Ga2Ta3 in P4/mbm by DFT-PBE => volume 16.9 Å³/atom